B2H6-adsorbed α-cristobalite SiO2 (101) surface, 4.9 single silanol groups/nm² (adsorbed as the whole molecule, 0.61 per square nanometre) was studied in r2SCAN+rVV10, where its deformation energy of the surface equals 0.03 eV, its deformation energy of the adsorbate equals 0.00 eV, its interaction energy of the deformed adsorbate and surface equals -0.32 eV and its nonlocal dispersion term of the adsorption energy equals -0.15 eV.
Within r2SCAN+rVV10, CF2 adsorbed on Si(111), with one Cl on each top Si atom (coverage 0.87 per nm², intact) (remark: at best metastable, as a reacted form is lower in r2SCAN+rVV10) is found to have a deformation energy of the surface of 0.00 eV, a deformation energy of the adsorbate of 0.00 eV, an interaction energy of the deformed adsorbate and surface of -0.14 eV, a nonlocal dispersion term of the adsorption energy of -0.09 eV, a zero-point energy change on adsorption of 0.02 eV and a highest harmonic wavenumber of the adsorbate of 1207 cm-1.